First-principles data

Formula & Symmetry & Theory & Atomic volume [Å3/atom] \\
\hline
Ti$_{5}$Pb & Cmmm & GAM & 18.5 \\